## FeCo2 (space group I4/mmm)
DFT-r2SCAN results
ΔHf: -0.14 eV per atom